{"formula": "Au2 Ba1 S3 Se1 Si1", "sg": "C2", "case": "C2 atomic arrangement with 50% mixed pairs", "xc": "HSE06 hybrid DFT", "energy relative to the P1 order with 50% unlike pairs [meV/atom]": -0.628}